{"formula": "MoN2Nb", "sg": "P4/mmm", "xc": "PW91", "electronic density of states near the Fermi level (within about 0.2 eV) [states/eV per atom]": 0.613}
{"formula": "AuAgSn", "sg": "R3m", "xc": "DFT (PBEsol)", "formation energy [eV per atom]": 0.05}
{"formula": "LaNiGa2", "sg": "Cmmm", "case": "at 12 GPa", "xc": "LDA (VWN)", "electronic density of states near the Fermi level (within about 0.2 eV) [states/eV per atom]": 0.692}
{"formula": "NiPdSi2", "sg": "P21/m", "xc": "PET-OMat-S (machine-learned potential)", "remark": "without LO-TO splitting", "ω_max(Γ) [cm⁻¹]": 374}